Computed values

| Formula | Space group | Functional | Remark | E_mix (ref. K₂SBr₃I₃ and Cs₂SBr₃I₃, both R3m) [meV/atom] |
|---|---|---|---|---|
| KCsSBr₃I₃ | #160 | DFT (LDA) | doubtful: the cell and its end members may not have kept one structure | 2.274 |